Formula & Symmetry & Method & Result \\
\hline
Cu$_{6}$Ga$_{4}$HfZn$_{2}$ & No. 71 & DFT-r2SCAN & ΔE$_{f}$ -0.2 eV per atom \\
HfLu$_{3}$N$_{4}$ & No. 166 & DFT-r2SCAN & compression modulus 210 GPa \\
Hg$_{3}$S$_{2}$Se$_{4}$Zn$_{3}$ & No. 43 & r2SCAN+rVV10 & ΔE$_{f}$ -0.5 eV per atom \\
Ti13Nb3N16 & Pm-3m & DFT-r2SCAN & net magnetic moment μ 0.0 Bohr magnetons per atom \\